formula & space group & case & method & result \\
\hline
Rh5Sc2B2Si & P4/mbm, No. 127 & Sb atom occupying a Si lattice site, on 1 of 4 sublattice sites & PET-MAD-S 1.6 (machine-learned potential) & energy of substitution 0.97 eV \\
(100) Co2B surface & I4/mcm, No. 140 & film thickness 9.8 Å & HSE06 hybrid DFT & total magnetic moment per atom 0.99 μ_B/atom \\